Calculated properties

compound  symmetry  functional  remark  result
Ba2RuSe6Sr  R-3  r²SCAN  doubtful: it includes the strain energy of another functional's geometry  E_f -1.24 eV per atom
α-ruthenocene (C10H10Ru)  -  r2SCAN50  -  calculated energy band gap 8.42 eV